Within r²SCAN+rVV10, KNaSe in Pnma is found to have a net magnetization of 0.00 μB per atom.
monoclinic LiMo₃N₂S₄ in Cm, #8 was studied in r²SCAN+rVV10, where its net magnetization equals 0.00 μB per atom.
Within r²SCAN+rVV10, monoclinic Ag(IO₃)₂ in P2₁/c, #14 is found to have a net magnetization of 0.00 μB per atom.
Li3Mn2P2F in I4mm was studied in r²SCAN, where its net magnetization equals 0.00 μB per atom.
tetragonal Ag₂TiIn in I4/mmm, #139 was studied in r²SCAN, where its net magnetization equals 0.00 μB per atom.
Within GGA-PBE, orthorhombic Rb₂MgZnP₂ in Pmmn, #59 is found to have a net magnetization of 0.00 μB per atom.
Within r²SCAN+rVV10, monoclinic NiSnO₂(OH)₂ in P2₁/c, #14 is found to have a net magnetization of 0.00 μB per atom.
tetragonal Li₂BeCO₄ in I4̄, #82 was studied in r²SCAN, where its net magnetization equals 0.00 μB per atom.
tetragonal LiMnSb in P4₂22, #93 was studied in r²SCAN+rVV10, where its net magnetization equals 0.00 μB per atom.
cubic K₂LiScH₆ in Fm3̄m, #225 was studied in r²SCAN, where its net magnetization equals 0.00 μB per atom.
pyrophanite (MnTiO₃) was studied in HSE06, where its net magnetization equals 0.00 μB per atom.
monoclinic CrAsTe₃ in C2/m, #12 was studied in r²SCAN+rVV10, where its net magnetization equals 0.00 μB per atom.